DFT results

Compound, Space group, System, Theory, Remark, Result
monoclinic In2Al2NAs3, Cm, -, PET-OMat-S+D3(BJ) (machine-learned potential), -, energy of formation -0.2 eV/atom
orthorhombic Ti3Ir2CuGa2Al, Amm2, -, optB88-vdW, -, volume 15 Å³/atom
Al4N2PSb, Pm, +0.5% uniaxial strain along [001], r2SCAN, doubtful, phonon-limited resistivity at 300 K 110 μΩ cm
spinel CdIn2O4, -, -, GW (G0W0@r²SCAN), -, calculated band gap 2.3 eV